Simulation summary

| formula | case | functional | remark | Pd displacement from the ideal lattice site [Å] |
|---|---|---|---|---|
| zinc-blende Ge₀.₅Si₀.₅ | palladium atom occupying a silicon lattice site, ordered structure, neutral charge state | r²SCAN | rough, as its electronic state depends on the k-points | 0.14 |